Calculations on a film with its surfaces parallel to the (11-20) planes of tantalum(IV) carbide (approximately 8 Å thick) with GGA-PBE yield an E_vac − E_F of 3.99 eV. With EAM (force field), we obtain for Fe3Co2Ni3 in Pm a G_Hill of 52.08 GPa, a Hill-averaged Young's modulus of 140.0 GPa, a maximum zone-centre phonon frequency ω_max of the modelled cell of 299.7 cm-1 and a mixing energy relative to Fe3Co5 and Fe3Ni5 in the Amm2 structure of 1.164 meV per atom.